LDA run on Mo-decorated Σ5 (210)[001] symmetric tilt GB in face-centred cubic Cu, solute in place of Cu, solute density per area 3.5 nm⁻² (remark: the functionals differ on the solute's moment) finished: Mo impurity moment = 0.00 μB